β-Si3N4(0001) (6.0 NH2/nm², 6.0 NH/nm²), C atom (in a molecule with no bond to the surface; bonded to 4 C) of intact adsorbed tBuCOOH, adsorption density 0.67 nm⁻² / r²SCAN+rVV10 / shortest C-C bond distance 1.53 Å / longest C-C bond distance 1.54 Å / perpendicular height above the outermost heavy atom of the adsorbate-free substrate 3.4 Å
GaAs (F-43m) with Hf on 3.12% of the Ga sites (6.9×10²⁰ cm⁻³), periodic array of neutral dopants, at the undoped r2SCAN lattice, no spin-orbit coupling / TASK on r²SCAN geometries (remark: the same calculation in HSE06 missed its lab check) / computed E_g(doped) − E_g(undoped), taken between host-like band edges 0.129 eV